SbNSe [#14], +1% biaxial strain in the (001) plane; rev-vdW-DF2; largest N–ligand distance in the first coordination shell: 1.113 Å; perpendicular strain ε⊥ along the (001) normal: -0.639 %
C16H8N2 [P-1], at 4 GPa; HSE06+D3; largest N–ligand distance in the first coordination shell: 1.155 Å; (V − V0)/V0: -17.49 %
TiVCr2N4 [#47]; DFT (r2SCAN); largest N–ligand distance in the first coordination shell: 2.107 Å
TaNb3As2N2 [#8], at 1.5 GPa; DFT (r2SCAN); largest N–ligand distance in the first coordination shell: 2.366 Å; (V − V0)/V0: -0.663 %
C4H8N2O4 [C2/m]; HSE06+D3; largest N–ligand distance in the first coordination shell: 1.033 Å
C48H26N20 [#2], at 3 GPa; rVV10; largest N–ligand distance in the first coordination shell: 1.381 Å; (V − V0)/V0: -11.94 %
C36H22Br3N10 [#2]; r2SCAN+D3(BJ); largest N–ligand distance in the first coordination shell: 1.470 Å
C12H12N2Te2 [#2], at 4 GPa; r2SCAN+D3(BJ); largest N–ligand distance in the first coordination shell: 1.335 Å; (V − V0)/V0: -16.96 %